Formula  Space group  Case  Theory  Remark  Result
Rh5GaB2  Immm  -  r²SCAN  -  Ranganathan–Ostoja-Starzewski anisotropy index 1.5
W2Ru5Ir  Amm2  Mössbauer signal from 193Ir nuclei  r²SCAN  -  Mössbauer quadrupole splitting of iridium -1.29 mm/s; iridium electric field gradient (Vzz) -8.32 ×10²¹ V/m²; asymmetry parameter η of the Ir EFG tensor 0.14
beta-ZnP2O6  -  -  r²SCAN  -  single-axis rms displacement u_rms (Zn, 298 K) 0.115 angstrom; single-axis rms displacement u_rms (P, 298 K) 0.100 angstrom; single-axis rms displacement u_rms (O, 298 K) 0.141 angstrom
Zr2InN(0001) [P6_3/mmc]/Si(111) [Fd-3m] interface  -  -  r2SCAN+rVV10  this method failed a lab check: work of separation  ideal work of separation 3.41 J/m²
RbCuUS3  Cmcm  -  r²SCAN  -  Cu 3d contribution to N(EF) in states per eV per Cu atom 0.032; U 6d contribution to N(EF) in states per eV per U atom 0.090; U 5f contribution to N(EF) in states per eV per U atom 1.37; S 3p contribution to N(EF) in states per eV per S atom 0.055
Ir2CrGe  I4/mmm  -  r2SCAN + spin-orbit coupling  -  Ge orbital magnetic moment (spin quantization axis along c) 0.001 μB; orbital contribution to the Ge magnetic moment with spins oriented along the a axis 0.002 μB
GeSi2S6  C2/c  -  r2SCAN + spin-orbit coupling  -  Seebeck coefficient along the maximum-conductivity direction at zero doping and T = 900 K -562 uV/K; intrinsic thermopower along the second most conductive direction at 900 K 213 uV/K; undoped Seebeck coefficient along the third-best conducting direction at 900 K -651 uV/K
Cu2CdSiSe4  I-42m  -  r²SCAN  -  polaron-renormalized hole effective mass 0.86 m_0